AlWSiON3 (P3m1), temperature: 300; Boltzmann equation in r2SCAN+rVV10; direction-averaged lattice contribution to the thermal conductivity at room temperature from Boltzmann transport theory at the r2SCAN level 154.38 W m-1 K-1; minimum over directions of the lattice thermal conductivity κl at room temperature from r2SCAN Boltzmann transport 5.43 W m-1 K-1; ratio of κL in the most conductive direction to that in the least conductive at room temperature (Boltzmann transport, r²SCAN) 42.12; mean relative spectral width of the phonon modes at room temperature from Boltzmann transport theory at the r²SCAN level 0.23 %; coherence fraction κC/(κP + κC) at room temperature from r2SCAN BTE calculations 0.04 %
GaSbO4 (Cmmm), temperature: 300; Boltzmann equation in r2SCAN; direction-averaged lattice contribution to the thermal conductivity at room temperature from Boltzmann transport theory at the r2SCAN level 33.05 W m-1 K-1; minimum over directions of the lattice thermal conductivity κl at room temperature from r2SCAN Boltzmann transport 18.82 W m-1 K-1; ratio of κL in the most conductive direction to that in the least conductive at room temperature (Boltzmann transport, r²SCAN) 2.37; mean relative spectral width of the phonon modes at room temperature from Boltzmann transport theory at the r²SCAN level 0.92 %; coherence fraction κC/(κP + κC) at room temperature from r2SCAN BTE calculations 0.72 %
SrOs2O6 (P-31m), temperature: 300, grain: 50; Boltzmann equation in r2SCAN (remark: without scattering by spins); direction-averaged lattice contribution to the thermal conductivity at room temperature from Boltzmann transport theory at the r2SCAN level 6.22 W m-1 K-1; minimum over directions of the lattice thermal conductivity κl at room temperature from r2SCAN Boltzmann transport 3.33 W m-1 K-1; ratio of κL in the most conductive direction to that in the least conductive at room temperature (Boltzmann transport, r²SCAN) 2.30; average lattice thermal conductivity at room temperature for a grain size of 50 nm (r2SCAN) 3.7 W m-1 K-1
MgAs2P2 (P41212), temperature: 300; Boltzmann equation in r2SCAN+rVV10; direction-averaged lattice contribution to the thermal conductivity at room temperature from Boltzmann transport theory at the r2SCAN level 6.33 W m-1 K-1; minimum over directions of the lattice thermal conductivity κl at room temperature from r2SCAN Boltzmann transport 6.23 W m-1 K-1; ratio of κL in the most conductive direction to that in the least conductive at room temperature (Boltzmann transport, r²SCAN) 1.02; mean relative spectral width of the phonon modes at room temperature from Boltzmann transport theory at the r²SCAN level 0.93 %; coherence fraction κC/(κP + κC) at room temperature from r2SCAN BTE calculations 3.29 %
KZn4ScO6 (R-3m), temperature: 300; Boltzmann equation in r2SCAN; direction-averaged lattice contribution to the thermal conductivity at room temperature from Boltzmann transport theory at the r2SCAN level 14.54 W m-1 K-1; smallest principal value of the lattice thermal conductivity tensor at room temperature calculated with the r²SCAN functional 7.94 W m-1 K-1; r2SCAN anisotropy ratio (max/min) of the lattice thermal conductivity κL at room temperature 2.2; mean phonon Γ/ω (r2SCAN, 300 K) 1.5 %; coherence fraction κC/(κP + κC) at room temperature from r2SCAN BTE calculations 1.89 %
AuCsSiTe3 (P213, no. 198), temperature: 300; Boltzmann equation in r2SCAN+rVV10; direction-averaged lattice contribution to the thermal conductivity at room temperature from Boltzmann transport theory at the r2SCAN level 0.21 W m-1 K-1; minimum over directions of the lattice thermal conductivity κl at room temperature from r2SCAN Boltzmann transport 0.21 W m-1 K-1; ratio of κL in the most conductive direction to that in the least conductive at room temperature (Boltzmann transport, r²SCAN) 1.00; mean fractional phonon linewidth ⟨Γ/ω⟩ at room temperature from vdW-corrected r²SCAN 4.2 %; proportion of κ_lat due to interband phonon tunnelling at room temperature (r2SCAN with vdW interactions) 51 %
zinc beryllium sulfide (ZnBeS2) (P-4m2, no. 115), temperature: 300, grain: 20; Boltzmann equation in r2SCAN; direction-averaged lattice contribution to the thermal conductivity at room temperature from Boltzmann transport theory at the r2SCAN level 22.25 W m-1 K-1; minimum over directions of the lattice thermal conductivity κl at room temperature from r2SCAN Boltzmann transport 16.55 W m-1 K-1; ratio of κL in the most conductive direction to that in the least conductive at room temperature (Boltzmann transport, r²SCAN) 1.52; mean relative spectral width of the phonon modes at room temperature from Boltzmann transport theory at the r²SCAN level 0.86 %; coherence fraction κC/(κP + κC) at room temperature from r2SCAN BTE calculations 0.53 %; average lattice thermal conductivity at room temperature for a grain size of 20 nm (r2SCAN) 4.6 W m-1 K-1
Ca6CBi2 (Fm-3m), temperature: 300; Boltzmann equation in r2SCAN; direction-averaged lattice contribution to the thermal conductivity at room temperature from Boltzmann transport theory at the r2SCAN level 2.19 W m-1 K-1; minimum over directions of the lattice thermal conductivity κl at room temperature from r2SCAN Boltzmann transport 2.19 W m-1 K-1; ratio of κL in the most conductive direction to that in the least conductive at room temperature (Boltzmann transport, r²SCAN) 1.00; mean relative spectral width of the phonon modes at room temperature from Boltzmann transport theory at the r²SCAN level 2.56 %; coherence fraction κC/(κP + κC) at room temperature from r2SCAN BTE calculations 7.86 %